diffusion of the Si vacancy along the Σ3 (112)[1-10] symmetric tilt grain boundary in fluorite CoSi2
functional: RPBE
remark: not checked against measurements
defect segregation energy, E_seg, from the CoSi2 bulk to the boundary (negative for attraction): -0.64 eV

alpha-cristobalite SiO2 (101) surface carrying 4.9 × 10¹⁴ single silanols/cm², band of the C-C stretch of CH bonded to two C and Ru (mixed with the bend of CH bonded to two C and Ru; the higher in wavenumber of 2 such; 2 modes per cell) at the reacting site before the step O-Ru(C5H5)(CO)2* + H2O → O-Ru(OH)(CO)2* + CpH (earlier: RuCpEt(CO)2 binds at O-H and loses Et as C2H6), cell area 1.6 nm²
functional: rev-vdW-DF2
remark: such values missed their lab check in r2SCAN+rVV10
ω_harm (intensity-weighted mean): 1346 cm^-1

transition state 2 for oxidative attack of aqueous H2O2 on the Al-Sb bond of the AlSb model cluster AlCl2(H2O)-SbH2, 3 further explicit waters, etchant at 1 mol/L, multistep oxidation; at this point: Sb-O forms, Al-Sb breaks, O-O breaks and H transfer
functional: ωB97M-V/SMD//B3LYP-D4
Al-Sb Wiberg bond order (bond to the leaving group): 0.71
IAO atomic charge at the Al centre: 0.96 e
IAO partial charge of the leaving antimony atom: -0.04 e

gas-phase ligand exchange Ru(Me-amd)2(CO)2 + AlH3 → RuH(Me-amd)(CO)2 + AlH2(Me-amd), Me-amd: N,N'-dimethylacetamidinate
functional: ωB97X-D3(BJ) (ωB97X-V for some structures)
ΔSr(T = 298 K, P = 1 bar): 34.2 J/(mol K)

MgO (space group Fm-3m), F on O's site next to F on O's site, charge +1, spin 1/2, about D2h symmetry, nucleus: O with 6 Mg at 2.02 to 2.14 Å, 2.02 Å from the atom with the most spin, mean of 4 alike
functional: DD-PBE0 on HSE06 geometries
remark: this charge is never the stable one; the sign means little, as η is near 1
e²qQ/h for ¹⁷O: -0.27 MHz

zircon-type ZrSiO4, silicon-site potassium
functional: DFT (r2SCAN)
number of unpaired spins in charge state +2: 1
number of unpaired spins in charge state +1: 0.0
number of unpaired spins in charge state 0: 1
number of unpaired spins in charge state -1: 0.0
number of unpaired spins in charge state -2: 1
number of unpaired spins in charge state -3: 0.0

second transition state of Si-O bond rupture in the wet etching of SiO2 by aqueous HF2⁻ (cluster model SiF3-OSiH3), 2 further explicit waters, etchant at 1 mol/L, associative path; at this point: Si-F forms and H transfer
functional: B3LYP-D4/C-PCM
interatomic distance r(Si-O) for the bond to the departing group: 1.673 angstrom
magnitude of the imaginary frequency ν‡: 104 cm^-1
incipient Si–F bond length: 2.263 angstrom
angle between the forming bond and the leaving-group bond: 180 deg

Σ9 (114)[1-10] symmetric tilt bicrystal of bcc W with interstitial O at the grain boundary, coverage of 1 O per 0.21 nm² of grain boundary, loaded in tension perpendicular to the boundary at 0 K without Poisson contraction, 34-site bicrystal supercell with a smallest lateral dimension of 4.5 Å and boundaries separated by 13 Å, strain referenced to the pristine bicrystal's length
functional: DFT (r2SCAN)
remark: not fully relaxed
maximum void radius under 21% tensile strain, atomic radii not subtracted: 2.9 angstrom
largest lateral relative displacement of neighbouring atom pairs at 21% strain: 2.6 angstrom

borosilicate glass (Si30B8O72 model, Si:B = 15:4), reaction B-O + H2 → B-H + H-O of one molecule with one B-O bond, for one 1.38 Å B–O bond selected for low product energy, attacked B coordinated by 3 O, leaving O by 2 B, B–O–B angle 130°
functional: rev-vdW-DF2 on r²SCAN+rVV10 geometries
remark: barely checked against measurements; the glass is a bond-switching model; probably about 0.2 eV too low, to judge by coupled cluster on molecules
transition-state energy relative to the gas-phase molecule and pristine glass: 1.83 eV
E_act with respect to the molecule's most favorable state next to the bond: 1.96 eV

Mn_Al substitutional defect at the coincidence interface between RhAl(110) and O-terminated SiO2(0001) (α-quartz), minimum-energy site, areal solute density 1/1.25 nm⁻², commensurate 10:6 surface cells, θ = 0°, ε(SiO2) = 0.9%, -1.1%
functional: DFT (r2SCAN)
remark: an idealized interface, with no sites tried inside the SiO2; the partner has distorted
solute-to-nearest-O distance for the Mn solute: 2.03 angstrom
solute-to-nearest-Rh distance for the Mn solute: 2.58 angstrom
Bader partial charge of the Mn impurity atom: 1.00 e
Hirshfeld-projected local moment on the Mn impurity atom: 3.98 μB
Voronoi cell volume of the Mn solute: 14.4 Å3

C (space group Fd-3m), Ir on C's site, net spin 0 μB at charge +1 and 1 μB at charge 0
functional: DFT (r2SCAN)
remark: such energies were too low in their lab check
vertical emission energy for radiative electron capture at charge state +1: 1.41 eV
vertical photoionization energy for electron emission from charge state 0: 1.96 eV
photon energy of vertical emission on hole capture at charge 0, if radiative: 2.40 eV
Franck-Condon photoionization energy for hole release from charge +1: 2.95 eV

one He atom on free-standing graphene with a four-atom hole (one C and its three neighbours)
functional: transition-state theory on HSE06-D3(BJ) on r²SCAN+rVV10 geometries
remark: not checked against measurements; rough, by a factor of ten or more; no tunnelling
log10(k/s⁻¹) for crossing the permeation barrier, per pore, from the gas at 1 bar and 25 °C: -4.6
log10(k/s⁻¹) for crossing the permeation barrier, per pore, from the gas at 1 bar and 400 °C: 1.8

gaseous Si(vinyl)Cl2, name: dichloro(vinyl)silicon
functional: binary-encounter-Bethe (BEB) theory on G0W0 levels//ωB97X-D3(BJ)
remark: not checked against measurements
σ_ion (total, electron impact, 70 eV): 15.1 Å²
σ_ion (total, electron impact, 100 eV): 14.4 Å²
σ_ion (total, electron impact, 200 eV): 11.0 Å²
σ_ion (total, electron impact, 500 eV): 6.26 Å²
σ_ion (total, electron impact, 1000 eV): 3.74 Å²

zinc blende silicon carbide, silicon-site copper, 3C polytype, charge +1, spin 1, about C3v symmetry, nucleus: Cu with 4 C at 2.00 to 2.03 Å, part of the defect and with the most spin
functional: hybrid DFT (HSE06)
remark: transition-metal guests' couplings missed their lab check; much of the isotropic part may be the PAW potential's error; the orbital term is left out, and may be large
⁶³Cu isotropic hyperfine constant: -137 MHz

a single Sn adatom at a close-packed step of Cu(100)
functional: transition-state theory on RPBE with r²SCAN+rVV10's prefactor
remark: the same calculation in r2SCAN+rVV10 missed its lab check on barriers
Γ_hop per path on the terrace at 25 °C: 160000 s⁻¹
Γ_hop per path on the terrace at 100 °C: 4.3e+06 s⁻¹
Γ_hop per path on the terrace at 250 °C: 1.9e+08 s⁻¹
Γ_hop per path on the terrace at 400 °C: 1.5e+09 s⁻¹

molybdenum phosphide (space group P-6m2, No. 187), vacancy-mediated zirconium diffusion, occupying the Mo lattice site, associated with a missing Mo atom
functional: PBEsol on r²SCAN geometries
remark: not checked against measurements; a structure wasn't relaxed in its final electronic state
vacancy–solute binding energy, positive for attraction: 0.04 eV